Calculated properties

tetragonal Ga₂Se₅ [I4/m, #87] / PBEsol / average volume per atom: 23.8 Å³/atom
ScTl2InCl6 [R3], +1.5% uniaxial strain along [1-100] / HSE06 / calculated Eg^dir: 3.736 eV
rhombohedral Pb₃ZnSTe₃ [R3m, #160], in the Pb₃CdSTe₃ lattice / PET-MAD-S 1.6 (machine-learned potential) (remark: doubtful: the cells may differ in a second way, such as a distortion that only some of them made, so their differences needn't come from the stated change; without LO-TO splitting) / ω_max(Γ): 189 cm^-1
orthorhombic Pt₃Mg [Cmmm, #65] / HSE06 / calculated bandgap: 0.00 eV
TaNbMoP3 [Cm] / PBEsol / bulk modulus: 215 GPa
monoclinic ordered Ga₀.₂₅Al₀.₇₅P₀.₂₅As₀.₇₅ [Cm, #8], under biaxial strain of -1% in the (010) plane / PBEsol (remark: without LO-TO splitting) / ω_max(Γ): 422 cm^-1
α-BaHfP₂O₈, ε_[001] = -1.5%, uniaxial / PBEsol (remark: without LO-TO splitting) / ω_max(Γ): 1177 cm^-1
C54 TiGe₂ [Fddd, #70] / rev-vdW-DF2 / density of electronic states g(E) within roughly 0.2 eV on either side of the Fermi level: 0.370 states/eV per atom